Computed values

Formula & System & Theory & d(In–N) for the nearest N atom among the neighbours of In and of its original site [Å] & In–N stretching force constant for the nearest N among the neighbors of In and of its initial site [eV/Å²] & Indium–nitrogen separation (2nd–3rd closest N atoms neighbouring In or its initial position) [Å] & Spring constant for stretching between indium and each of the 2nd through 3rd closest nitrogen atoms adjacent to it or to its initial position [eV/Å²] & d(In–N) for the 4th closest N atom among the neighbours of In and of its initial site [Å] & Stretching constant k(In–N) for the 4th nearest N among atoms neighboring In or its starting site [eV/Å²] \\
\hline
β-Si$_3$N$_4$ & point defect $\mathrm{In_{Si}}$, charge state -3, In relaxed off-center, resembling an interstitial–vacancy pair & r2SCAN & 2.20 & 6.5 & 2.31 & 3.4 & 3.74 & -0.5 \\